Simulation summary

DFT (r2SCAN) predicts that the (001) facet of GaAl4N5 (Immm) (7.2 Å thick film) has an E_surf of 3.5 J m⁻².
PET-MAD-S 1.6 (machine-learned potential) gives the (100) facet of TiTa5 (P2_1/m) (10.7 Å thick film) an E_surf of 2.8 J m⁻².
hybrid DFT (HSE06) predicts that the (110) facet of Sr2MgSn (Fm-3m) (17.0 Å thick film) (remark: doubtful: it includes the strain energy of another functional's geometry) has an E_surf of 0.6 J m⁻².
DFT (r2SCAN) predicts that the (11-20) facet of SrAu6Ge (R-3m) (6.9 Å thick film) has an E_surf of 0.7 J m⁻².
hybrid DFT (HSE06) predicts that the (010) facet of Co4Al5Si (C2/m) (5.9 Å thick film) (remark: doubtful: it includes the strain energy of another functional's geometry) has an E_surf of 2.0 J m⁻².
DFT (PBEsol) predicts that the (100) facet of antimony telluride (Fdd2) (9.9 Å thick film) has an E_surf of 0.4 J m⁻².
DFT (PBEsol) predicts that the (10-10) facet of Hf3Ir3GaGe2 (P-62m) (5.6 Å thick film) has an E_surf of 2.7 J m⁻².
DFT (PBEsol) predicts that the (010) surface of In3Ga2AsSb4 (Cm) (6.7 Å film) has an E_surf of 0.5 J m⁻².
hybrid DFT (HSE06) predicts that the (100) surface of In5P2As3 (I-4m2) (6.4 Å film) has an E_surf of 0.6 J m⁻².
DFT (r2SCAN) gives the (010) surface of AgTlS (Pnma) (6.5 Å film) an E_surf of 0.3 J m⁻².
DFT (r2SCAN) gives the (11-20) facet of IrCo2AgAl4 (R-3m) (6.3 Å thick film) an E_surf of 1.6 J m⁻².
DFT (PBEsol) gives the (001) surface of AuSnSb (P213) (6.6 Å film) (remark: doubtful: the cells may differ in a second way, such as a distortion that only some of them made, so their differences needn't come from the stated change) an E_surf of 0.6 J m⁻².
DFT (LDA) gives the (110) facet of LaSO (Cmce) (10.7 Å thick film) (remark: doubtful: it includes the strain energy of another functional's geometry) an E_surf of 1.2 J m⁻².
DFT (r2SCAN) gives the (001) surface of KHgS (C2/m) (7.1 Å film) an E_surf of 0.2 J m⁻².
DFT (LDA) gives the (100) facet of CaAg2Ga (Pnma) (11.6 Å thick film) (remark: doubtful: it includes the strain energy of another functional's geometry) an E_surf of 1.1 J m⁻².
hybrid DFT (HSE06) gives the (001) facet of Sc3GeTe2 (Fddd) (6.0 Å thick film) (remark: doubtful: it includes the strain energy of another functional's geometry) an E_surf of 1.4 J m⁻².
DFT (PBEsol) predicts that the (11-20) facet of V2AlN (R-3m) (8.6 Å thick film) has an E_surf of 2.4 J m⁻².
DFT (r2SCAN) predicts that the (100) facet of Fe4Pt2Pd3 (C2/m) (16.0 Å thick film) has an E_surf of 2.1 J m⁻².
DFT (PBEsol) gives the (11-20) facet of FrKI2 (R-3m) (13.0 Å thick film) an E_surf of 0.2 J m⁻².
hybrid DFT (HSE06) predicts that the (100) facet of stannite Ag2CdGeSe4 (I-42m) (5.9 Å thick film) has an E_surf of 0.5 J m⁻².
PET-MAD-S 1.6 (machine-learned potential) predicts that the (110) facet of Zr2RuZn (P4/mmm) (11.5 Å thick film) has an E_surf of 1.7 J m⁻².
hybrid DFT (HSE06) gives the (110) facet of TiTaNbIr (F-43m) (6.7 Å thick film) (remark: doubtful: it includes the strain energy of another functional's geometry) an E_surf of 2.6 J m⁻².
r2SCAN+D3(BJ) predicts that the (111) surface of L12 ZrPt3 (Pm-3m) (9.2 Å film) has an E_surf of 2.4 J m⁻².
WC predicts that the (100) surface of Mg2YAu2 (I4/mmm) (6.1 Å film) (remark: doubtful: it includes the strain energy of another functional's geometry) has an E_surf of 1.2 J m⁻².
DFT (PBEsol) predicts that the (110) facet of B1 neptunium monoselenide (12.1 Å thick film) has an E_surf of 1.3 J m⁻².
DFT (PBEsol) predicts that the (11-20) facet of La2PAs (R-3m) (8.5 Å thick film) has an E_surf of 1.2 J m⁻².
rev-vdW-DF2 gives the (100) facet of TaFePt2 (I4/mmm) (7.7 Å thick film) (remark: doubtful: it includes the strain energy of another functional's geometry) an E_surf of 2.9 J m⁻².
DFT (r2SCAN) predicts that the (010) facet of MoNiB2 (P2_1/m) (9.1 Å thick film) has an E_surf of 3.2 J m⁻².
DFT (r2SCAN) gives the (110) surface of Au4Ag5 (I4/mmm) (12.2 Å film) an E_surf of 1.0 J m⁻².
DFT (PBEsol) gives the (010) surface of K3Na2I5 (Immm) (3.4 Å film) an E_surf of 0.1 J m⁻².
PET-OMAD-S (machine-learned potential) predicts that the (11-20) facet of AlBiS2 (R-3m) (10.5 Å thick film) has an E_surf of 0.5 J m⁻².
r2SCAN+rVV10 predicts that the (010) facet of MgCdS2 (Pmc2_1) (14.1 Å thick film) has an E_surf of 0.6 J m⁻².